Calculated properties

A-type lanthana, O_i–H_i, charge +1, at a 6-fold site of O, C1 symmetry, atom: the defect's O, with 1 O and 4 La as neighbours; r2SCAN; on-site force constant along the stiffest axis (all other atoms fixed): 25.9 eV/Å²; on-site force constant along the intermediate principal axis (all other atoms fixed): 8.35 eV/Å²; on-site IFC (softest axis, other atoms fixed): 4.77 eV/Å²